Simulation summary

| Compound | Space group | Functional | Formation energy from the elements [eV/atom] |
|---|---|---|---|
| K₂HfSe₃ | Cmcm | r²SCAN+rVV10 | -1.5 |
| CsSc₂Cl₇ | P2₁/m | r²SCAN+rVV10 | -2.5 |
| CuZn2TeO6 | P21/c | r²SCAN+U | -1.3 |
| magnesium gallate | Cm | r2SCAN | -2.4 |
| LaTi₂Ir₂ | I4/mmm | r2SCAN | -0.9 |
| Ti₃Co₄Sn | P4/mmm | r2SCAN | -0.4 |
| Ca₄CdO₅ | I4/m | r2SCAN | -2.8 |
| CaCu2GaF8 | C2/m | r²SCAN+U | -2.7 |
| LaYSe₃ | Pmmn | r²SCAN+rVV10 | -2.2 |
| TiRhPd₂ | P4/mmm | r2SCAN | -0.6 |
| Pu₂Ti₂O₅Te₂ | I4/mmm | r²SCAN+rVV10 | -2.8 |
| Mn3Pd2Au | P4/mmm | r2SCAN | -0.5 |
| TiPd8In2 | C2/m | r2SCAN | -0.5 |
| Ti₂VO₅ | Cmcm | r²SCAN+U | -3.0 |
| Mg₃NiPd₁₂ | P4/mmm | r2SCAN | -0.3 |
| RbBr6Cl | P1 | r²SCAN+rVV10 | -0.5 |
| platinum monoboride | P1̄ | r2SCAN | -0.2 |
| Na₄CrIr₃S₈ | R3̄m | r2SCAN | -0.9 |
| SrMgPt | Pnma | r2SCAN | -0.8 |
| C₂₀H₁₂CuN₂O₄ | P2₁/c | r²SCAN+rVV10 | -0.2 |
| C₁₄H₁₁N₂O₁₁Tb | P1̄ | r²SCAN+rVV10 | -0.8 |
| CuS₃Br | Pmna | r2SCAN | -0.2 |
| YPtSi | I4₁md | r2SCAN | -1.3 |
| Y₄MgGa₃ | P4/mmm | r2SCAN | -0.5 |
| KCdPu₂Br₈ | P2/m | r²SCAN+rVV10 | -1.7 |
| Na₃LaHo₂Se₆ | C2/m | r²SCAN+rVV10 | -2.0 |
| C₅H₅CdIN₆O | P2₁/c | r²SCAN+rVV10 | -0.1 |
| SmIrIn₂ | Cmcm | r2SCAN | -0.7 |
| Mg₃IrAg₂In₃ | P6̄2m | r2SCAN | -0.2 |
| Sc₂RuPt₃Si₄ | P4̄m2 | r2SCAN | -1.0 |
| Ti5VN6 | C2/m | r2SCAN | -1.8 |
| GeTa₃S₆ | P6₃/mcm | r2SCAN | -1.1 |